compound  symmetry  functional  largest local spin magnetic moment μ_spin [μB]
Ca2CrNiO5  Ima2  r²SCAN  2.210